Relaxed structures from a DFT study of the reaction SiH2I2* → SiHI2* + H* on Si-terminated tetragonal WSi2(112) precovered with 4.0 N(CH3)2 per nm²

They can include metastable forms and reference structures, such as a clean host or a free molecule. Learned potentials proposed many of the starting structures, and made any amorphous part.

A slab (C10H30N5Si60W24), relaxed in rev-vdW-DF2 with the first 48 atoms held:
129
Lattice="12.8777 0 0 -3.2607 9.6582 0 0 0 27.5" pbc="T T F"
Si 3.079 3.092 6
Si 9.518 3.092 6
Si -0.154 6.311 6
Si 6.285 6.311 6
Si 3.051 9.531 6
Si 9.49 9.531 6
Si 5.51 2.3 6.67
Si 11.949 2.3 6.67
Si 2.276 5.519 6.67
Si 8.715 5.519 6.67
Si -0.957 8.739 6.67
Si 5.482 8.739 6.67
W 1.479 1.485 7.322
W 7.918 1.485 7.322
W 4.685 4.705 7.322
W 11.124 4.705 7.322
W 1.451 7.924 7.322
W 7.89 7.924 7.322
Si 3.887 0.671 7.973
Si 10.326 0.671 7.973
Si 0.654 3.89 7.973
Si 7.093 3.89 7.973
Si 3.86 7.109 7.973
Si 10.299 7.109 7.973
Si 3.085 3.098 8.643
Si 9.524 3.098 8.643
Si -0.148 6.317 8.643
Si 6.29 6.317 8.643
Si 3.057 9.537 8.643
Si 9.496 9.537 8.643
W 5.493 2.283 9.294
W 11.932 2.283 9.294
W 2.26 5.503 9.294
W 8.699 5.503 9.294
W -0.973 8.722 9.294
W 5.465 8.722 9.294
Si 1.462 1.468 9.946
Si 7.901 1.468 9.946
Si 4.668 4.688 9.946
Si 11.107 4.688 9.946
Si 1.435 7.907 9.946
Si 7.874 7.907 9.946
Si 3.893 0.676 10.616
Si 10.332 0.676 10.616
Si 0.66 3.896 10.616
Si 7.099 3.896 10.616
Si 3.866 7.115 10.616
Si 10.304 7.115 10.616
W 3.05 9.536 11.246
W 3.085 3.095 11.255
W 9.517 3.1 11.272
W -0.15 6.316 11.262
W 6.289 6.31 11.255
W 9.496 9.536 11.266
Si 5.514 2.301 11.868
Si 11.943 2.304 11.89
Si 2.283 5.511 11.88
Si 8.707 5.529 11.888
Si -0.966 8.739 11.88
Si 5.493 8.741 11.877
Si 1.461 1.459 12.769
Si 7.895 1.463 12.78
Si 4.646 4.687 12.78
Si 11.111 4.68 12.787
Si 1.427 7.9 12.759
Si 7.858 7.889 12.827
W 10.336 0.683 13.149
W 0.68 3.909 13.146
W 3.882 7.144 13.137
W 3.909 0.689 13.161
W 7.113 3.918 13.167
W 10.33 7.133 13.169
Si 3.01 9.5 13.833
Si 3.015 3.066 13.873
Si 9.524 3.05 13.877
Si -0.168 6.256 13.865
Si 6.236 6.282 13.864
Si 9.456 9.486 13.865
Si 5.507 2.372 14.331
Si -0.723 2.213 14.529
Si 8.862 5.497 14.519
Si 2.298 5.671 14.492
Si -0.804 8.704 14.514
Si 5.44 8.881 14.511
N 2.438 5.481 16.227
H 4.526 5.798 16.214
N -0.702 8.648 16.249
N 5.261 9.013 16.237
N 12.118 2.221 16.282
N 8.613 5.535 16.256
H 8.763 7.642 16.297
H 10.249 0.54 16.388
H 3.77 0.707 16.362
H 11.025 4.028 16.379
H 3.421 7.981 16.382
H 0.464 0.516 16.508
H 8.216 3.475 16.498
H 0.425 4.973 16.535
H -1.823 6.872 16.455
H 4.025 4.179 16.784
C 3.761 5.259 16.792
C 8.291 6.823 16.86
H 7.195 7.002 16.861
C 9.424 0.177 17.017
C 11.366 3.209 17.03
H 1.578 3.691 16.99
C 7.966 4.44 16.961
H 6.859 4.538 16.951
C 1.41 4.789 16.98
C 4.091 8.603 16.991
C 0.117 9.572 17.014
C -0.08 1.252 17.119
C -1.26 7.589 17.07
H 3.524 9.49 17.34
H 8.893 1.056 17.435
H 10.471 2.762 17.506
H 0.974 9.047 17.48
H -0.455 7.043 17.599
H 2.788 0.384 17.824
H 12.09 0.706 17.774
H 0.659 1.751 17.778
H -0.897 3.648 17.838
H 3.797 5.609 17.839
H -1.943 8.002 17.838
H 8.647 6.86 17.906
H 4.385 8.023 17.886
H 6.584 9.266 17.87
H 8.299 4.422 18.015
H 1.399 5.146 18.027
